First-principles data

## Cu3GeBr2F6 (space group C2/m)
DFT-r2SCAN results
calculated band gap in the semiconducting spin channel: 2.40 eV

## Ti3LiCs2F12 (space group R-3m)
r2SCAN+U results
energy above the ground-state hull: 0.0 meV per atom
density: 3.72 g/cm³